Simulation summary

Task: estimate the SevenNet-l3i5 (machine-learned potential) result for S5 Sc6 Se1 (C2/m).
Answer: cell volume per atom 18.2 Å^3/atom

Task: estimate the r²SCAN+rVV10 result for the (100) surface of Cd2SeTe (Pmn21) (6.7 Å film).
Answer: ionisation energy 5.70 eV

Q: What does optB88-vdW give for B1 Ni2 Pd1(001) (Cmcm) (slab thickness = 13.3 Å)?
A: The work function φ is 4.06 eV.

Q: What does DD-PBE0 give for Rb1 S2 Se1 (P1)?
A: The theoretical E_g is 2.16 eV.